Calculated properties

Calculations on Cs2CaH4 (I4/mmm) with r2SCAN yield a ρ_calc of 3.13 g/cm3 and an energy above the lowest-energy combination of other phases of -5 meV per atom. Calculations on BrCl (Pbam) with r2SCAN+rVV10 yield a ρ_calc of 3.35 g/cm3, an energy above the lowest-energy combination of other phases of 35 meV per atom and an atomisation energy per atom of 1.49 eV/atom. Calculations on Ag2Hg3S4 (Pban) with r2SCAN+rVV10 yield a ρ_calc of 6.86 g/cm3, an energy above the lowest-energy combination of other phases of 75 meV per atom and an atomisation energy per atom of 2.44 eV/atom. With r2SCAN+rVV10, we obtain for Na₅Te₃ (I4/m) a ρ_calc of 3.73 g/cm3, an energy above the lowest-energy combination of other phases of 25 meV per atom and an atomisation energy per atom of 2.66 eV/atom. With r2SCAN+rVV10, we obtain for Ti₃RhIr₂Bi₃ (Imm2) a ρ_calc of 11.49 g/cm3, an energy above the lowest-energy combination of other phases of 54 meV per atom and an atomisation energy per atom of 5.39 eV/atom. Calculations on YRh₂Si (R3̄m) with PBE yield a ρ_calc of 7.98 g/cm3, an energy above the lowest-energy combination of other phases of 13 meV per atom, an atomisation energy per atom of 6.07 eV/atom and a density of states at the Fermi energy of 0.49 per eV per atom. Calculations on Zn₂Ni₇O₁₀ (C2/m) with r2SCAN+U yield a ρ_calc of 6.43 g/cm3 and an energy above the lowest-energy combination of other phases of 63 meV per atom. Calculations on Cs₂Au₂ICl₅ (Pmm2) with r2SCAN+rVV10 yield a ρ_calc of 5.13 g/cm3, an energy above the lowest-energy combination of other phases of 7 meV per atom and an atomisation energy per atom of 2.95 eV/atom. Calculations on NdMnGe₃ (Cm) with r2SCAN yield a ρ_calc of 7.10 g/cm3, an energy above the lowest-energy combination of other phases of 152 meV per atom and a density of states at the Fermi energy of 0.44 per eV per atom. With r2SCAN, we obtain for Y₃Pd₃Tl₂Bi (Amm2) a ρ_calc of 9.89 g/cm3, an energy above the lowest-energy combination of other phases of 58 meV per atom, an atomisation energy per atom of 4.23 eV/atom and a density of states at the Fermi energy of 0.49 per eV per atom. Calculations on Se2Br (Cm) with r2SCAN+D4 yield a ρ_calc of 3.87 g/cm3 and an energy above the lowest-energy combination of other phases of 72 meV per atom. Calculations on CsLi₃Cd₂Te₄ (I4̄m2) with r2SCAN yield a ρ_calc of 4.70 g/cm3, an energy above the lowest-energy combination of other phases of 8 meV per atom and an atomisation energy per atom of 2.67 eV/atom. With r2SCAN+rVV10, we obtain for BaHfTe3 (Pnma) a ρ_calc of 6.98 g/cm3, an energy above the lowest-energy combination of other phases of -2 meV per atom and an atomisation energy per atom of 4.72 eV/atom. Calculations on Hg₃S₂Cl₂ (F222) with r2SCAN yield a ρ_calc of 6.14 g/cm3, an energy above the lowest-energy combination of other phases of 29 meV per atom and an atomisation energy per atom of 1.93 eV/atom. In the lab, Hg3S2Cl2 (I213) shows a density of 6.8 g/cm³ (single crystal). With r2SCAN, we obtain for Ba2Mn2CuAlP4 (P42/nmc) a ρ_calc of 4.78 g/cm3, an energy above the lowest-energy combination of other phases of -2 meV per atom and an atomisation energy per atom of 4.12 eV/atom. Calculations on Cs₃Pt₃In (C2/m) with PBE yield a ρ_calc of 7.19 g/cm3, an energy above the lowest-energy combination of other phases of 180 meV per atom, an atomisation energy per atom of 3.03 eV/atom and a density of states at the Fermi energy of 0.41 per eV per atom. With r2SCAN+U, we obtain for CsCeYbF6 (F-43m) a ρ_calc of 4.76 g/cm3 and an energy above the lowest-energy combination of other phases of 76 meV per atom. Calculations on K₂Pd₂Sn (Immm) with r2SCAN yield a ρ_calc of 4.96 g/cm3, an energy above the lowest-energy combination of other phases of 98 meV per atom, an atomisation energy per atom of 2.88 eV/atom and a density of states at the Fermi energy of 0.49 per eV per atom. With r2SCAN, we obtain for TiV2Ge3Sb3 (P4/nmm) a ρ_calc of 7.59 g/cm3, an energy above the lowest-energy combination of other phases of 61 meV per atom, an atomisation energy per atom of 3.95 eV/atom and a density of states at the Fermi energy of 0.34 per eV per atom. With r2SCAN+D4, we obtain for Sb₂Te₃ (C2/m) a ρ_calc of 6.15 g/cm3. Experiment gives Sb2Te3 (R-3m) a density of 6.44 g/cm³ (298 K). With r2SCAN+U, we obtain for RbFeO2 (I-4) a ρ_calc of 4.37 g/cm3. Calculations on Cs3FeO3 (C2/m) with r2SCAN+rVV10 yield a ρ_calc of 5.26 g/cm3 and an atomisation energy per atom of 3.88 eV/atom. With PBE, we obtain for KLi₂BSe₃ (P2₁/m) a ρ_calc of 2.49 g/cm3, an energy above the lowest-energy combination of other phases of 57 meV per atom and an atomisation energy per atom of 3.46 eV/atom. With r2SCAN+D4, we obtain for SbAsBr5F3 (P-1) a ρ_calc of 3.90 g/cm3. Calculations on NiFeS4 (P21/c) with PBE yield a ρ_calc of 4.78 g/cm3, an energy above the lowest-energy combination of other phases of 44 meV per atom, an atomisation energy per atom of 4.02 eV/atom and a density of states at the Fermi energy of 0.13 per eV per atom. With r2SCAN, we obtain for Fe3N (P6322) a ρ_calc of 7.40 g/cm3, an atomisation energy per atom of 4.69 eV/atom and a density of states at the Fermi energy of 0.604 per eV per atom. Experiment gives Fe3N (P6322) a density of 7.36 g/cm³. Calculations on LiAlF4 (Pnc2) with r2SCAN yield a ρ_calc of 3.19 g/cm3 and an atomisation energy per atom of 5.08 eV/atom. Calculations on MnCuZn (I4mm) with PBE yield a ρ_calc of 7.70 g/cm3, an energy above the lowest-energy combination of other phases of 120 meV per atom, an atomisation energy per atom of 2.79 eV/atom and a density of states at the Fermi energy of 0.62 per eV per atom. With r2SCAN, we obtain for MgNiAl₄S₈ (R3m) a ρ_calc of 2.92 g/cm3 and an atomisation energy per atom of 4.37 eV/atom. With PBE, we obtain for Li2HfIr4Al (I41/amd) a ρ_calc of 14.48 g/cm3, an energy above the lowest-energy combination of other phases of 28 meV per atom, an atomisation energy per atom of 5.89 eV/atom and a density of states at the Fermi energy of 0.49 per eV per atom. Calculations on BaAgP (P6̄m2) with r2SCAN yield a ρ_calc of 5.83 g/cm3 and an atomisation energy per atom of 3.63 eV/atom. With PBE, we obtain for K₄As₂O₇ (Cm) a ρ_calc of 2.50 g/cm3, an energy above the lowest-energy combination of other phases of 50 meV per atom and an atomisation energy per atom of 4.03 eV/atom.